Simulation summary

Calculations on the gas-phase reaction InH3 + H2S → InH2(SH) + H2 with ωB97M-V//PBE0-D3(BJ) in PySCF (remark: not checked against measurements; the barrier from the reactants' complex may be much higher) yield a single-step enthalpy barrier at 298 K from separated reactants of 39.0 kJ/mol.